DFT results

## Ba-alloyed SrTiO3 perovskite with 3 Ba on the Sr sublattice per 4 formula units, lowest arrangement found, (110) film clamped to the lattice of SrRuO3, space group Pmm2, pseudocubic axes a ≤ b, single domain at 0 K and fixed strain
PBEsol results
remark: the same calculation in r2SCAN+rVV10 missed its lab check; for one orientation of the dopants; the cell is polar, so this may be a frozen ferroelectric's response; r2SCAN+rVV10 missed a lab check of how strain shifts anatase's soft mode; omits the quantum motion that keeps real SrTiO3 non-polar
induced OOP polarization at 1 MV/cm (dielectrically softer sense): 5.31 μC/cm²
energy density ∫E dP on charging to 1 MV/cm in the softer of the two out-of-plane directions: 2.84 J/cm³

## Hf-alloyed SrTiO3 perovskite with 1 Hf on the Ti sublattice per 4 formula units, (110) film at +2% biaxial strain, space group P1, pseudocubic axes a ≤ b, single domain at 0 K and fixed strain
r²SCAN+rVV10 with PBEsol's Born charges and ε∞ results
remark: this method missed its lab check; for one orientation of the dopants; the field probably drives it into or near another form; the cell is polar, so this may be a frozen ferroelectric's response; r2SCAN+rVV10 missed a lab check of how strain shifts anatase's soft mode; omits the quantum motion that keeps real SrTiO3 non-polar
induced OOP polarization at 1 MV/cm (dielectrically softer sense): 17.33 μC/cm²
energy density ∫E dP on charging to 1 MV/cm in the softer of the two out-of-plane directions: 8.52 J/cm³

## Zr-alloyed SrTiO3 perovskite with 1 Zr on the Ti sublattice per 4 formula units, (001) film at 0% biaxial strain, space group P1, pseudocubic axes a ≤ b, single domain at 0 K and fixed strain
PBEsol results
remark: the same calculation in r2SCAN+rVV10 missed its lab check; for one orientation of the dopants; the cell is polar, so this may be a frozen ferroelectric's response; r2SCAN+rVV10 missed a lab check of how strain shifts anatase's soft mode; omits the quantum motion that keeps real SrTiO3 non-polar
induced OOP polarization at 1 MV/cm (dielectrically softer sense): 4.91 μC/cm²
energy density ∫E dP on charging to 1 MV/cm in the softer of the two out-of-plane directions: 2.57 J/cm³

## rutile TiO2 with 2 Ti replaced by Al and 1 oxygen vacancy in a supercell of 16 formula units, lowest arrangement found, (101) film clamped to the lattice of RuO2, space group P1, the ideal rutile cell's axes, single domain at 0 K and fixed strain
r²SCAN+rVV10 with PBEsol's Born charges and ε∞ results
remark: this method missed its lab check; the rutile cell can't hold a distortion that may lower it; for one orientation of the dopants; the cell is polar, so this may be a frozen ferroelectric's response; r2SCAN+rVV10 missed a lab check of how strain shifts anatase's soft mode; undoped rutile TiO2 comes out much too soft
induced OOP polarization at 1 MV/cm (dielectrically softer sense): 16.10 μC/cm²
energy density ∫E dP on charging to 1 MV/cm in the softer of the two out-of-plane directions: 6.38 J/cm³

## Si-substituted anatase TiO2 (1 Si on Ti sites per 8 formula units), (101) film at 0% biaxial strain, space group P-42m, the ideal anatase cell's axes, single domain at 0 K and fixed strain
PBEsol results
remark: the same calculation in r2SCAN+rVV10 missed its lab check; r2SCAN+rVV10 missed a lab check of how strain shifts anatase's soft mode
induced OOP polarization at 1 MV/cm (dielectrically softer sense): 3.72 μC/cm²
energy density ∫E dP on charging to 1 MV/cm in the softer of the two out-of-plane directions: 1.85 J/cm³

## rutile TiO2 with 2 Ti replaced by Al and 1 oxygen vacancy in a supercell of 8 formula units, lowest arrangement found, (110) film at 0% biaxial strain, space group Cm, the ideal rutile cell's axes a ≤ b, single domain at 0 K and fixed strain
r²SCAN+rVV10 with PBEsol's Born charges and ε∞ results
remark: this method missed its lab check; r2SCAN+rVV10 missed a lab check of how strain shifts anatase's soft mode; undoped rutile TiO2 comes out much too soft
induced OOP polarization at 1 MV/cm (dielectrically softer sense): 2.85 μC/cm²
energy density ∫E dP on charging to 1 MV/cm in the softer of the two out-of-plane directions: 1.47 J/cm³

## Ba-alloyed SrTiO3 perovskite with 3 Ba on the Sr sublattice per 4 formula units, lowest arrangement found, (001) film at -1% biaxial strain, space group Pm, pseudocubic axes a ≤ b, single domain at 0 K and fixed strain
PBEsol results
remark: the same calculation in r2SCAN+rVV10 missed its lab check; functionals give different space groups; for one orientation of the dopants; the cell is polar, so this may be a frozen ferroelectric's response; r2SCAN+rVV10 missed a lab check of how strain shifts anatase's soft mode; omits the quantum motion that keeps real SrTiO3 non-polar
induced OOP polarization at 1 MV/cm (dielectrically softer sense): 3.56 μC/cm²
energy density ∫E dP on charging to 1 MV/cm in the softer of the two out-of-plane directions: 1.84 J/cm³

## rutile TiO2 with 2 Ti replaced by Al and 1 oxygen vacancy in a supercell of 16 formula units, lowest arrangement found, (110) film clamped to the lattice of MoO2, space group C2, the ideal rutile cell's axes a ≤ b, single domain at 0 K and fixed strain
r²SCAN+rVV10 with PBEsol's Born charges and ε∞ results
remark: this method missed its lab check; the rutile cell can't hold a distortion that may lower it; functionals disagree on whether it's polar; for one orientation of the dopants; r2SCAN+rVV10 missed a lab check of how strain shifts anatase's soft mode; undoped rutile TiO2 comes out much too soft
induced OOP polarization at 1 MV/cm (dielectrically softer sense): 4.52 μC/cm²
energy density ∫E dP on charging to 1 MV/cm in the softer of the two out-of-plane directions: 2.23 J/cm³

## rutile TiO2 with 2 Ti replaced by Al and 1 oxygen vacancy in a supercell of 8 formula units, lowest arrangement found, (110) film strained 50% of the way to the lattice of SnO2, space group Cm, the ideal rutile cell's axes a ≤ b, single domain at 0 K and fixed strain
LDA results
remark: the same calculation in r2SCAN+rVV10 missed its lab check; functionals disagree on whether it's polar; the field probably drives it into or near another form; the cell is polar, so this may be a frozen ferroelectric's response; r2SCAN+rVV10 missed a lab check of how strain shifts anatase's soft mode; undoped rutile TiO2 comes out much too soft
induced OOP polarization at 1 MV/cm (dielectrically softer sense): 13.92 μC/cm²
energy density ∫E dP on charging to 1 MV/cm in the softer of the two out-of-plane directions: 7.35 J/cm³

## Ca-alloyed SrTiO3 perovskite with 4 Ca on the Sr sublattice per 8 formula units, one quasi-random cell, (110) film at -2% biaxial strain, space group Pm, pseudocubic axes a ≤ b, single domain at 0 K and fixed strain
PBEsol results
remark: the same calculation in r2SCAN+rVV10 missed its lab check; the perovskite cell's tilts and polarity may come from its cation order; for one orientation of the dopants; the cell is polar, so this may be a frozen ferroelectric's response; r2SCAN+rVV10 missed a lab check of how strain shifts anatase's soft mode; omits the quantum motion that keeps real SrTiO3 non-polar
induced OOP polarization at 1 MV/cm (dielectrically softer sense): 12.61 μC/cm²
energy density ∫E dP on charging to 1 MV/cm in the softer of the two out-of-plane directions: 6.53 J/cm³

## Hf-substituted anatase TiO2 (1 Hf on Ti sites per 8 formula units), (101) film at 0% biaxial strain, space group P-42m, the ideal anatase cell's axes, single domain at 0 K and fixed strain
PBEsol results
remark: the same calculation in r2SCAN+rVV10 missed its lab check; r2SCAN+rVV10 missed a lab check of how strain shifts anatase's soft mode
induced OOP polarization at 1 MV/cm (dielectrically softer sense): 6.32 μC/cm²
energy density ∫E dP on charging to 1 MV/cm in the softer of the two out-of-plane directions: 3.03 J/cm³

## perovskite SrTiO3 with 1 La for Sr and 1 Al for Ti in 4 formula units, lowest arrangement found, (001) film at +1% biaxial strain, space group P1, pseudocubic axes a ≤ b, single domain at 0 K and fixed strain
PBEsol results
remark: the same calculation in r2SCAN+rVV10 missed its lab check; for one orientation of the dopants; the cell is polar, so this may be a frozen ferroelectric's response; r2SCAN+rVV10 missed a lab check of how strain shifts anatase's soft mode; omits the quantum motion that keeps real SrTiO3 non-polar
induced OOP polarization at 1 MV/cm (dielectrically softer sense): 5.56 μC/cm²
energy density ∫E dP on charging to 1 MV/cm in the softer of the two out-of-plane directions: 2.77 J/cm³